First-principles data

| Crystal | Symmetry | Case | Theory | Result |
|---|---|---|---|---|
| TiCrSn$_{4}$ | #180 | double counting: fixed, bands: r2scan, kelvin: 600 | r2SCAN+DMFT at 600 K with a fixed double counting, paramagnetic | paramagnetic DMFT band gap 0.0 eV; DMFT local moment m$_{loc}$ on long timescales 1.81 μ_B; equal-time local moment from DMFT 2.67 μ_B |
| IrV$_{2}$O$_{6}$ | #136 | double counting: following, bands: r2scan, kelvin: 600 | r2SCAN+DMFT at 600 K, paramagnetic | paramagnetic DMFT band gap 0.0 eV; maximum persistent local moment μ$_{loc}$ (one Cartesian component, paramagnetic DMFT) 0.43 μ_B; largest instantaneous local magnetic moment along one axis from DMFT 1.52 μ_B |
| Co$_{2}$Zn$_{3}$ | #139 | double counting: fixed, bands: r2scan, kelvin: 600 | r2SCAN+DMFT at 600 K with a fixed double counting, paramagnetic | paramagnetic DMFT band gap 0.0 eV; maximum persistent local moment μ$_{loc}$ (one Cartesian component, paramagnetic DMFT) 0.54 μ_B; largest instantaneous local magnetic moment along one axis from DMFT 1.39 μ_B |
| Nb$_{8}$Mn$_{12}$Be$_{3}$Zn | #10 | double counting: fixed, bands: pbesol, kelvin: 600 | PBEsol+DMFT at 600 K with a fixed double counting, paramagnetic | paramagnetic DMFT band gap 0.0 eV; correlation-induced mass enhancement calculated with DMFT 1.53; DMFT Sommerfeld coefficient C$_{el}$/T per formula unit 97.8 mJ/(mol K²); maximum persistent local moment μ$_{loc}$ (one Cartesian component, paramagnetic DMFT) 0.60 μ_B; largest instantaneous local magnetic moment along one axis from DMFT 2.06 μ_B |